We ran r²SCAN+rVV10 on an antipolar o-HfO<sub>2</sub> (011) film (Pbca, freestanding, 8 cation layers thick) (orientation given for a 10.0 × 5.2 × 5.0 Å bulk cell, each surface carrying 3 adsorbed H<sub>2</sub>O per 72 Å²) (remark: this method missed its lab check) and found that its γ<sub>surf</sub> (mean of both faces, relative to the crystal and free H2O at 0 K) is 0.71 J m-2 and its integral adsorption energy per H<sub>2</sub>O, starting from the uncovered film (negative for exothermic uptake) is -2.215 eV.